First-principles data

We ran r2SCAN on Zr2VW3Si3 (Amm2) and found that its mean distance from V to its 11 nearest neighbours is 2.809 Å.